Crystal & Symmetry & Case & observed & Functional & Remark & Bulk modulus B [GPa] \\
\hline
Ga$_4$ZnPd$_3$Sr$_2$ & P$\bar{4}$m2 & - & - & DFT-PBEsol & - & 83 \\
Mo$_2$Ti$_2$Nb$_3$ & R$\bar{3}$m & - & - & PET-OMat-S (machine-learned potential) & - & 163 \\
SnPb$_3$Se$_4$ & Cmmm & - & - & MACE-MPA-0 (machine-learned potential) & - & 44 \\
HgZnSe2 & Cm & Cm order with 54% unlike pairs & - & Stillinger-Weber (force field) & - & 59 \\
Ti3Sn & Pm-3m & - & - & DFT-r2SCAN & - & 121 \\
NbHfCSb & P$\bar{3}$m1 & - & - & PET-OMAD-S (machine-learned potential) & - & 160 \\
Al$_5$NbTi$_2$ & I4/mmm & - & - & DFT-r2SCAN & - & 128 \\
CuNiCoTi & Pmmm & - & - & SevenNet-0 (machine-learned potential) & - & 161 \\
PdWNb$_6$ & I4/mmm & - & - & DFT-r2SCAN & - & 199 \\
Zn$_5$MgSe$_2$Te$_4$ & P3m1 & - & - & PET-OMat-S (machine-learned potential) & - & 43 \\
Ni$_9$SbSn$_2$ & P4/mmm & - & - & MACE-MPA-0 (machine-learned potential) & - & 169 \\
Sr5Se2S2Te & Immm & - & - & PET-OMat-S (machine-learned potential) & - & 40 \\
In$_2$RuZr$_6$ & P$\bar{6}$2m & - & - & HSEsol & - & 112 \\
hexagonal-diamond Ge & P63/mmc & - & Ge (phase not stated): bulk modulus 77 GPa (powder, from equation-of-state fit, energy-dispersive X-ray diffraction) & Tersoff (force field) & - & 76 \\
Cd3SSeTe & Imm2, #44 & - & - & Stillinger-Weber (force field) & - & 50 \\
Ir$_2$Sc$_4$Li & R$\bar{3}$m & - & - & DFT-PBEsol & - & 107 \\
MnNi2 & Cmcm & - & - & MEAM (force field) & not the ground state & 177 \\
ZnCa & Pnma & - & - & HISS & - & 30 \\
Al$_4$Co$_3$Pt & Im$\bar{3}$m & - & - & DFT-PBEsol & - & 190 \\
lanthanum dititanate (La$_2$Ti$_2$O$_7$) & C2/m & - & - & MACE-MPA-0 (machine-learned potential) & - & 96 \\
Al$_7$Ni$_5$ & Amm2 & - & - & MACE-MPA-0 (machine-learned potential) & - & 121 \\
BiSc$_2$SbO$_6$ & R3 & - & - & DFT-PBEsol & - & 67 \\
In$_2$TlNaCl$_4$ & P2/m & - & - & DFT-PBEsol & - & 23 \\
HgBe$_2$CdS$_4$ & I$\bar{4}$2m & - & - & PET-OMat-S (machine-learned potential) & - & 68 \\
Sn$_2$ZnLu & P4/nmm & - & - & HISS & - & 69 \\
PtLi8 & I4/mmm & - & - & PET-OMAD-S (machine-learned potential) & - & 21 \\
D022 tantalum trialuminide & - & - & - & DFT-PBEsol & - & 139 \\
Ba2TaSnO6 & P4/mmm & - & - & DFT-PBEsol & - & 131 \\
Cd5Hg2Te7 & R3m & - & - & MACE-MPA-0 (machine-learned potential) & - & 34 \\
WPbBa$_2$O$_6$ & C2/m & - & - & DFT-PBEsol & - & 110 \\
Cd2SnSe3 & P-3m1 & - & - & MACE-MPA-0 (machine-learned potential) & - & 53 \\
yttrium dicarbide (YC$_2$) & C2/m & - & - & PET-OMat-S (machine-learned potential) & - & 92 \\